With r2SCAN+rVV10, we obtain for rhombohedral bismuth triiodide (R-3) a sliding barrier ΔE_slide of 1.30 meV/Å^2.